VMnNiPt [Pmmm]; r²SCAN; 5d orbital population per Pt atom (occupied states) 9.0; platinum 5d band centre (filled states only, Fermi level at zero) -4.23 eV